Calculated properties

Q: What does r²SCAN+rVV10 give for HgZnSn2Sb4 (I-4)?
A: The bulk/shear modulus ratio is 2.05, the P-wave velocity VP is 3.54 km/s, the vt is 1.92 km/s, the Debye sound velocity vD is 2.15 km/s, the θD is 200 K and the minimal lattice thermal conductivity (k_min) is 0.40 W/(m K).